DFT results

1. polar orthorhombic (Pca21) ZrO2 with Sn on 12.5% of the cation sites, stress-free, one quasi-random Zr28Sn4O64 cell, single domain, axis 1 the long one and 3 along the polarization as counted from fluorite: r²SCAN+rVV10 (remark: not checked against measurements) stiffness coefficient C44 85 GPa, stiffness coefficient C55 74 GPa, stiffness coefficient C66 118 GPa
2. Hf0.5Zr0.5O2:Sc (Pca2₁, 6.25% cation-site substitution, 1.56% of O sites vacant for charge balance), (001) film at -3% biaxial strain, one quasi-random Hf15Zr15Sc2O63 cell, single domain, axis 1 the long one and 3 along the polarization as counted from fluorite: r²SCAN (remark: not checked against measurements) stiffness coefficient C44 89 GPa, stiffness coefficient C55 98 GPa, stiffness coefficient C66 143 GPa
3. lanthanum- and cerium-doped Pca2_1 HfO2 with the two dopants on 6.25% and 3.12% of the cation sites respectively and 1.56% of the O sites vacant for charge compensation, stress-free, one quasi-random Hf29La2CeO63 cell, single domain, axis 1 the long one and 3 along the polarization as counted from fluorite: GGA-PBEsol (remark: not checked against measurements) stiffness coefficient C44 83 GPa, stiffness coefficient C55 75 GPa, stiffness coefficient C66 110 GPa
4. polar orthorhombic (Pca21) Hf0.5Zr0.5O2 with uncompensated vacancies on 3.12% of the O sites, (001) film at 0% biaxial strain, one quasi-random Hf16Zr16O62 cell, single domain, axis 1 the long one and 3 along the polarization as counted from fluorite: LDA (remark: not checked against measurements) stiffness coefficient C44 91 GPa, stiffness coefficient C55 98 GPa, stiffness coefficient C66 137 GPa
5. oxygen-deficient, aluminum-doped HfO2 in the polar Pca21 structure (compensating vacancies on 1.56% of O sites, dopants on 6.25% of cation sites and filling adjacent cation layers one by one along the c axis), stress-free, Hf30Al2O63 cell, single domain, axis 1 the long one and 3 along the polarization as counted from fluorite: LDA (remark: not checked against measurements) stiffness coefficient C44 84 GPa, stiffness coefficient C55 85 GPa, stiffness coefficient C66 130 GPa
6. polar orthorhombic ZrO2 doped with 6.25% Y (cation-site basis) with both compensating (1.56%) and uncompensated (3.12%) vacancies on the O sites, stress-free, one quasi-random Zr30Y2O61 cell, single domain, axis 1 the long one and 3 along the polarization as counted from fluorite: r²SCAN (remark: not checked against measurements) stiffness coefficient C44 78 GPa, stiffness coefficient C55 73 GPa, stiffness coefficient C66 103 GPa
7. O-deficient orthorhombic Pca2_1 Hf0.25Zr0.75O2 with uncompensated vacancies on 4.69% of the O sites, stress-free, one quasi-random Zr24Hf8O61 cell, single domain, axis 1 the long one and 3 along the polarization as counted from fluorite: HSE (remark: not checked against measurements) stiffness coefficient C44 91 GPa, stiffness coefficient C55 86 GPa, stiffness coefficient C66 126 GPa
8. polar orthorhombic (Pca21) ZrO2, (001) film at -1% biaxial strain, single domain, axis 1 the long one and 3 along the polarization as counted from fluorite: GGA-PBEsol (remark: not checked against measurements) stiffness coefficient C44 84 GPa, stiffness coefficient C55 91 GPa, stiffness coefficient C66 131 GPa
9. polar orthorhombic (Pca21) Hf0.5Zr0.5O2 with Er on 12.5% of the cation sites and compensating vacancies on 3.12% of the O sites, stress-free, one quasi-random Hf14Zr14Er4O62 cell, single domain, axis 1 the long one and 3 along the polarization as counted from fluorite: r²SCAN (remark: not checked against measurements) stiffness coefficient C44 74 GPa, stiffness coefficient C55 59 GPa, stiffness coefficient C66 97 GPa
10. HfO2:La (Pca2₁, 6.25% cation-site substitution, 1.56% of O sites vacant for charge balance), (001) film at -2% biaxial strain, one quasi-random Hf30La2O63 cell, single domain, axis 1 the long one and 3 along the polarization as counted from fluorite: r²SCAN+rVV10 (remark: not checked against measurements) stiffness coefficient C44 95 GPa, stiffness coefficient C55 95 GPa, stiffness coefficient C66 137 GPa
11. ZrO2:Nd (Pca2₁, 6.25% cation-site substitution, 1.56% of O sites vacant for charge balance), stress-free, one quasi-random Zr30Nd2O63 cell, single domain, axis 1 the long one and 3 along the polarization as counted from fluorite: GGA-PBEsol (remark: not checked against measurements) stiffness coefficient C44 76 GPa, stiffness coefficient C55 72 GPa, stiffness coefficient C66 103 GPa
12. polar orthorhombic (Pca21) ZrO2 with La on 6.25% of the cation sites and Ta on 6.25% of the cation sites, stress-free, one quasi-random Zr28La2Ta2O64 cell, single domain, axis 1 the long one and 3 along the polarization as counted from fluorite: r²SCAN (remark: not checked against measurements) stiffness coefficient C44 81 GPa, stiffness coefficient C55 74 GPa, stiffness coefficient C66 110 GPa
13. polar orthorhombic (Pca21) Hf0.5Zr0.5O2 with Ce on 6.25% of the cation sites, (001) film at +2% biaxial strain, one quasi-random Hf15Zr15Ce2O64 cell, single domain, axis 1 the long one and 3 along the polarization as counted from fluorite: LDA (remark: not checked against measurements) stiffness coefficient C44 85 GPa, stiffness coefficient C55 78 GPa, stiffness coefficient C66 109 GPa
14. polar orthorhombic (Pca21) Hf0.5Zr0.5O2 with In on 6.25% of the cation sites and Ta on 6.25% of the cation sites, stress-free, one quasi-random Hf14Zr14In2Ta2O64 cell, single domain, axis 1 the long one and 3 along the polarization as counted from fluorite: LDA (remark: not checked against measurements) stiffness coefficient C44 89 GPa, stiffness coefficient C55 93 GPa, stiffness coefficient C66 132 GPa
15. polar orthorhombic (Pca21) HfO2 with Be on 3.12% of the cation sites and compensating vacancies on 1.56% of the O sites, (001) film at +2% biaxial strain, one quasi-random Hf31BeO63 cell, single domain, axis 1 the long one and 3 along the polarization as counted from fluorite: r²SCAN+rVV10 (remark: not checked against measurements) stiffness coefficient C44 87 GPa, stiffness coefficient C55 66 GPa, stiffness coefficient C66 106 GPa
16. polar orthorhombic (Pca21) HfO2 with Sn on 3.12% of the cation sites and uncompensated vacancies on 3.12% of the O sites, stress-free, one quasi-random Hf31SnO62 cell, single domain, axis 1 the long one and 3 along the polarization as counted from fluorite: r²SCAN+rVV10 (remark: not checked against measurements) stiffness coefficient C44 93 GPa, stiffness coefficient C55 93 GPa, stiffness coefficient C66 124 GPa
17. polar orthorhombic (Pca21) ZrO2 with Al on 6.25% of the cation sites and compensating vacancies on 1.56% of the O sites, stress-free, one quasi-random Zr30Al2O63 cell, single domain, axis 1 the long one and 3 along the polarization as counted from fluorite: HSE (remark: not checked against measurements) stiffness coefficient C44 71 GPa, stiffness coefficient C55 48 GPa, stiffness coefficient C66 88 GPa
18. polar orthorhombic (Pca21) Hf0.5Zr0.5O2 with Ti on 3.12% of the cation sites, stress-free, one quasi-random Zr16Hf15TiO64 cell, single domain, axis 1 the long one and 3 along the polarization as counted from fluorite: r²SCAN+rVV10 (remark: not checked against measurements) stiffness coefficient C44 92 GPa, stiffness coefficient C55 90 GPa, stiffness coefficient C66 132 GPa
19. HfO2:Mg (Pca2₁, 3.12% cation-site substitution, 1.56% of O sites vacant for charge balance), (111) film at +1% biaxial strain, one quasi-random Hf31MgO63 cell, single domain, axis 1 the long one and 3 along the polarization as counted from fluorite: r²SCAN+rVV10 (remark: not checked against measurements) stiffness coefficient C44 88 GPa, stiffness coefficient C55 81 GPa, stiffness coefficient C66 122 GPa
20. O-deficient orthorhombic Pca2_1 HfO2 with uncompensated vacancies on 6.25% of the O sites, stress-free, Hf32O60 cell, single domain, axis 1 the long one and 3 along the polarization as counted from fluorite: GGA-PBEsol (remark: not checked against measurements) stiffness coefficient C44 89 GPa, stiffness coefficient C55 91 GPa, stiffness coefficient C66 132 GPa
21. polar orthorhombic (Pca21) HfO2, (111) film at +3% biaxial strain, single domain, axis 1 the long one and 3 along the polarization as counted from fluorite: LDA (remark: not checked against measurements) stiffness coefficient C44 85 GPa, stiffness coefficient C55 68 GPa, stiffness coefficient C66 114 GPa
22. Hf0.5Zr0.5O2:La (Pca2₁, 6.25% cation-site substitution, 1.56% of O sites vacant for charge balance), (111) film at -2% biaxial strain, one quasi-random Hf15Zr15La2O63 cell, single domain, axis 1 the long one and 3 along the polarization as counted from fluorite: LDA (remark: not checked against measurements) stiffness coefficient C44 88 GPa, stiffness coefficient C55 85 GPa, stiffness coefficient C66 121 GPa
23. Hf0.5Zr0.5O2:Al (Pca2₁, 6.25% cation-site substitution, 1.56% of O sites vacant for charge balance), (001) film at 0% biaxial strain, one quasi-random Hf15Zr15Al2O63 cell, single domain, axis 1 the long one and 3 along the polarization as counted from fluorite: r²SCAN+rVV10 (remark: not checked against measurements) stiffness coefficient C44 71 GPa, stiffness coefficient C55 59 GPa, stiffness coefficient C66 102 GPa
24. HfO2:Gd (Pca2₁, 6.25% cation-site substitution, 1.56% of O sites vacant for charge balance), (001) film at 0% biaxial strain, one quasi-random Hf30Gd2O63 cell, single domain, axis 1 the long one and 3 along the polarization as counted from fluorite: r²SCAN+rVV10 (remark: not checked against measurements) stiffness coefficient C44 92 GPa, stiffness coefficient C55 86 GPa, stiffness coefficient C66 124 GPa